DFT results

Compound, Case, Theory, Hirshfeld charge on the less positive Si at the reaction site in the product [e], Hirshfeld charge on the more positive Si at the reaction site in the product [e]
the gas-phase reaction Si(OCH3)3(CH2CH2CH3) + cyclo[NHSiH2NHSiH2] → Si(OCH3)2(CH2CH2CH3)(NHSiH2NHSiH2OCH3), second reactant: a molecular model of a silazane ring of two Si; surface modeled: silicon nitride, ωB97X-D3(BJ), 0.41, 0.50